gas-phase negative ion formation via e⁻ + VOF$_{3}$ → VF$_{3}$ + O⁻ by r2SCAN-D4//ωB97X-D3(BJ) (remark: not checked against measurements) => thermochemical threshold energy at 0 K 4.80 eV
adlayer of chd on Al-terminated RuAl(100), 1.61 nm² cell, chd: 1,3-cyclohexadiene by rev-vdW-DF2 (remark: not checked against measurements; a forced packing, past saturation) => mean adsorption energy per adsorbate (negative if bound) (3.1 per nm²) -1.26 eV, mean adsorption energy per adsorbate (negative if bound) (4.3 per nm²) -0.45 eV, mean adsorption energy per adsorbate (negative if bound) (5.0 per nm²) -0.04 eV, mean adsorption energy per adsorbate (negative if bound) (5.6 per nm²) 0.37 eV
Ga/F co-doped Hf$_{0.5}$Zr$_{0.5}$O$_{2}$ (antipolar o-phase, Pbca, 3.12% Ga on cation sites, 1.56% F on anion sites), fully relaxed Zr$_{16}$Hf$_{15}$GaO$_{63}$F supercell, one special quasi-random structure by LDA (remark: not checked against measurements) => energy relative to the polar Pca21 phase -12.3 meV per formula unit
wurtzite AlN with Ca on 4.17% of the cation sites and V on 2.08% of the cation sites, stress-free, one quasi-random Al45Ca2VN48 cell, single domain by LDA (remark: not checked against measurements) => elastic constant C11 364 GPa, elastic constant C12 142 GPa, elastic constant C13 118 GPa, elastic constant C33 330 GPa, elastic constant C44 106 GPa